Computed values

When bulk BaS (NaCl type, Fm-3m) is measured, the band gap is 3.81 eV (single crystal, 2 K, indirect, X conduction band to Gamma valence band). DFT (r2SCAN) gives the (110) face of B1 barium monosulfide (11.4 Å film) a calculated band gap of 2.0 eV.
HSE03 gives As on the S site in a sheet of copper tungsten sulfide (Cu2WS4) (6.25% As) (remark: doubtful) an EA of 5.3 eV.
DFT-PBEsol gives rock-salt columbium carbide in Fm-3m a DOS near E_F (about ±0.2 eV) of 0.360 states/eV per atom and an avg. Fermi velocity v_F of 8.177 10⁵ m/s.
DFT-PBEsol gives the (100) face of InGaSTe in Pmn2_1 (6.1 Å film) an EA of 4.8 eV.
DFT-PBE predicts that the (11-20) face of magnesium silicon nitride (MgSiN2) in P3m1 (4.7 Å film) has an ionisation energy of 5.1 eV.
r²SCAN+D3(BJ) gives Sn substituting for Ga in GaAlN2 in R3m (1 in 7) a calculated largest eigenvalue gap in the neighborhood of the Fermi level of 2.588 eV and a calculated electronic gap between occupied and empty levels of 0.000 eV.
DFT-PBEsol predicts that neutral As on the P site in InBPAs in P3m1 (36-atom cell) has an avg. 1NN radial relaxation around the defect (+ outward, − inward) of 0.081 angstrom and a maximum displacement of a host atom from its unrelaxed position of 0.081 angstrom.
DFT-PBE gives a neutral Al vacancy (site 3 of 5) in NiCuAl5 in R3m (28-atom cell) a DOS near E_F (about ±0.4 eV) of 0.409 states/eV per atom.
DFT-PBE predicts that the (001) face of hafnium palladium silicide (HfPdSi) in Pnma (3.8 Å film) has an E_surf of 2.1 J/m^2.
PET-OMat-S (machine-learned potential) gives InGaAl2SbAs3 in Pm a K_0 of 54 GPa.
DFT (r2SCAN) gives a neutral Ru vacancy in RuGe in Pm-3m (32-atom cell, Ru-rich) (remark: doubtful) an E_form of 1.4 eV.
DFT (r2SCAN) predicts that the (010) surface of PtNiSi2 in Pmc21 (5.8 Å film) has a DOS near E_F (about ±0.2 eV) of 0.609 states/eV per atom.